At the HSE06, of the electrons alone, at long wavelengths level, Bi14O20(SO4) in Cm, no. 8 shows a birefringence of 0.016 and a refractive index of 2.128.

According to r2SCAN, harmonic, Hf2GaC in P63/mmc, no. 194 (element: Ga) has a lowest optical phonon at Γ (negative if imaginary) by r2SCAN of 54 cm⁻¹, a highest phonon at Γ without the LO shift by r2SCAN of 597 cm⁻¹, a lowest phonon among the waves that double the cell (negative if imaginary) by r2SCAN of 35 cm⁻¹, a most imaginary phonon (negative, or 0 if there is none) by r2SCAN of 0 cm⁻¹, a top of the phonon spectrum by r2SCAN of 634 cm⁻¹ and a mean phonon frequency by r2SCAN of 251 cm⁻¹.

At the r²SCAN level, LiCoB4 in Pbam, no. 55 shows a bulk modulus of 188 GPa.

At the r²SCAN level, NaPd3Tl4Pb in P6/mmm, no. 191 shows a volume of 25 Å³ per atom.

At the GGA-PBEsol level, ScZrTc4 in P63mc, no. 186 shows a logarithmic mean energy of the phonons that couple of 16.2 meV, a London penetration depth without defects of 74 nm, a coherence length without defects of 16 nm, a spread of the superconducting gap over the Fermi surface of 28 % and a product of λ and the phonons' mean square energy of 348 meV².

According to r²SCAN, ScVN2 in P63/mmc, no. 194 has a volume of 10 Å³ per atom.

At the r2SCAN+rVV10 level, Cs2BiSb in P212121 shows a calculated band gap of 0.6 eV.

At the r2SCAN+rVV10 level, YBi3Te6 in R-3m, no. 166 (temperature: 300) shows a lattice thermal conductivity in its best direction at 300 K by the Boltzmann equation in r2SCAN of 1.95 W/(m K), a mean lattice thermal conductivity with one isotope of each element at 300 K by the Boltzmann equation in r2SCAN of 1.53 W/(m K), a share of the heat-carrying phonons' scattering that is by four-phonon collisions at 300 K by the Boltzmann equation in r2SCAN of 6.9 %, a free path beyond which half of the heat is carried at 300 K by the Boltzmann equation in r2SCAN of 58.1 nm, a lattice thermal conductivity along a at 300 K by the Boltzmann equation in r2SCAN of 1.95 W/(m K) and a lattice thermal conductivity along b at 300 K by the Boltzmann equation in r2SCAN of 1.95 W/(m K).

According to r²SCAN, Be2SnGeP4 in I-42m, no. 121 has a bulk modulus of 86 GPa.

According to r²SCAN, a (2 1 1)-oriented surface of ZnS (zinc(II) sulfide) in Pa-3, no. 205 has a surface energy of 0.5 J/m².

According to GGA-PBEsol, Mg14Ti7O12N9 in P-3m1, no. 164 has a bulk modulus of 196 GPa.

At the r²SCAN level, CsB2AsO6 in Pna21, no. 33 shows a volume of 16 Å³ per atom.

According to r2SCAN+rVV10, Sr2PtIn2As3 in P-6m2, no. 187 has a volume of 26 Å³ per atom.

According to phonons at Γ and the response to a field (r2SCAN), SrPt2As2 in P21/c (temperature: 600, bands: hse06, carriers: electrons, doping: 19) has a static permittivity, as AMSET was given it of 22.0 and a polar phonon's effective energy of 14 meV.

According to r²SCAN, Hf3Ti2Si3B(10-10) surface in P63/mcm, no. 193 has a work function of 4.7 eV.

According to r²SCAN, Fe2CoAs2P4(1 0 0) surface in Pbca, no. 61 (no spin) has an ionization energy of 5.0 eV.